{"formula": "hexagonal La2O3", "sg": "P-3m1", "case": "Y on La's site next to a vacancy of O, in its lowest form at each charge", "xc": "HSE06 hybrid DFT", "remark": "the supercell may bias an open shell's anisotropy; not checked against measurements", "(+1/0) charge transition level above the VBM at -1.5% hydrostatic volume change [eV]": 4.179, "(+1/0) charge transition level above the VBM at +1.5% hydrostatic volume change [eV]": 4.132, "defect level E(+1/0) − Ev, (001) biaxial strain of -2% [eV]": 4.088, "defect level E(+1/0) − Ev, (001) biaxial strain of +2% [eV]": 4.120, "CTL (+1/0) from the valence band edge at -1% strain, [100] uniaxial loading, most favourable orientation [eV]": 4.123, "CTL (+1/0) from the valence band edge at +1% strain, [100] uniaxial loading, most favourable orientation [eV]": 4.144}
{"formula": "GaAs (gallium(III) arsenide)", "case": "W at the Ga position, most stable configuration of each charge state", "xc": "HSE06 hybrid DFT", "remark": "the spin is unsure", "(0/-1) charge transition level above the VBM at -1.5% hydrostatic volume change [eV]": 1.329, "ε(0/-1) − E_VBM at -2% (001) biaxial strain, lowest-energy orientation [eV]": 1.275}
{"formula": "diamond cubic Si", "sg": "Fd-3m", "case": "Bi on Si's site next to Zn on Si's site, in its lowest form at each charge", "xc": "HSE06 hybrid DFT", "(0/-1) charge transition level above the VBM at -1.5% hydrostatic volume change [eV]": 0.297, "(0/-1) charge transition level above the VBM at +1.5% hydrostatic volume change [eV]": 0.307, "ε(0/-1) − E_VBM at -2% (001) biaxial strain, lowest-energy orientation [eV]": 0.267, "ε(0/-1) − E_VBM at +2% (001) biaxial strain, lowest-energy orientation [eV]": 0.198, "CTL (0/-1) from the valence band edge at -1% strain, [110] uniaxial loading, most favourable orientation [eV]": 0.257, "CTL (0/-1) from the valence band edge at +1% strain, [110] uniaxial loading, most favourable orientation [eV]": 0.293}
{"formula": "monoclinic HfO2", "sg": "P21/c", "case": "Si on Hf's site next to W on Hf's site, in its lowest form at each charge", "xc": "HSE06 hybrid DFT", "remark": "the supercell may bias an open shell's anisotropy; not checked against measurements", "(+2/+1) charge transition level above the VBM at -1.5% hydrostatic volume change [eV]": 3.195, "(+2/+1) charge transition level above the VBM at +1.5% hydrostatic volume change [eV]": 3.153, "defect level E(+2/+1) − Ev, (001) biaxial strain of -2% [eV]": 3.299, "defect level E(+2/+1) − Ev, (001) biaxial strain of +2% [eV]": 3.136, "ε(+2/+1) − E_VBM under [100] uniaxial stress at -1% strain [eV]": 3.219, "ε(+2/+1) − E_VBM under [100] uniaxial stress at +1% strain [eV]": 3.108}
{"formula": "α-quartz silicon dioxide", "sg": "P3_221", "case": "Al–F defect pair (Al_Si–F_O), most stable configuration of each charge state", "xc": "HSE06 hybrid DFT", "remark": "the pair may not be bound; its two charges lie on unlike sites or axes; not checked against measurements", "(0/-2) charge transition level above the VBM at -1.5% hydrostatic volume change [eV]": 6.693, "(0/-2) charge transition level above the VBM at +1.5% hydrostatic volume change [eV]": 6.673, "defect level E(0/-2) − Ev, (001) biaxial strain of -2% [eV]": 6.706, "defect level E(0/-2) − Ev, (001) biaxial strain of +2% [eV]": 6.636, "CTL (0/-2) from the valence band edge at -1% strain, [100] uniaxial loading, most favourable orientation [eV]": 6.686, "CTL (0/-2) from the valence band edge at +1% strain, [100] uniaxial loading, most favourable orientation [eV]": 6.658}
{"formula": "rutile germania", "sg": "P4_2/mnm", "case": "Fe at the Ge position, most stable configuration of each charge state", "xc": "HSE06 hybrid DFT", "remark": "the supercell may bias an open shell's anisotropy; not checked against measurements", "(+1/0) charge transition level above the VBM at -1.5% hydrostatic volume change [eV]": 0.163, "(+1/0) charge transition level above the VBM at +1.5% hydrostatic volume change [eV]": 0.221, "defect level E(+1/0) − Ev, (001) biaxial strain of -2% [eV]": 0.113, "defect level E(+1/0) − Ev, (001) biaxial strain of +2% [eV]": 0.322, "ε(+1/0) − E_VBM under [100] uniaxial stress at -1% strain [eV]": 0.184, "ε(+1/0) − E_VBM under [100] uniaxial stress at +1% strain [eV]": 0.212}
{"formula": "diamond (carbon)", "case": "Be–Sn defect pair (Be_C–Sn_C), most stable configuration of each charge state", "xc": "HSE06 hybrid DFT", "(+1/0) charge transition level above the VBM at -1.5% hydrostatic volume change [eV]": 0.467, "(+1/0) charge transition level above the VBM at +1.5% hydrostatic volume change [eV]": 0.430, "ε(+1/0) − E_VBM at -2% (001) biaxial strain, lowest-energy orientation [eV]": 0.418, "ε(+1/0) − E_VBM at +2% (001) biaxial strain, lowest-energy orientation [eV]": 0.206, "CTL (+1/0) from the valence band edge at -1% strain, [110] uniaxial loading, most favourable orientation [eV]": 0.413, "CTL (+1/0) from the valence band edge at +1% strain, [110] uniaxial loading, most favourable orientation [eV]": 0.411}
{"formula": "rutile SnO2", "sg": "P42/mnm", "case": "Al on Sn's site next to Ga on Sn's site, in its lowest form at each charge", "xc": "HSE06 hybrid DFT", "remark": "the pair may not be bound; the supercell may bias an open shell's anisotropy; not checked against measurements", "(-1/-2) charge transition level above the VBM at -1.5% hydrostatic volume change [eV]": 1.515, "(-1/-2) charge transition level above the VBM at +1.5% hydrostatic volume change [eV]": 1.506, "defect level E(-1/-2) − Ev, (001) biaxial strain of -2% [eV]": 1.524, "defect level E(-1/-2) − Ev, (001) biaxial strain of +2% [eV]": 1.489, "ε(-1/-2) − E_VBM under [100] uniaxial stress at -1% strain [eV]": 1.516, "ε(-1/-2) − E_VBM under [100] uniaxial stress at +1% strain [eV]": 1.512}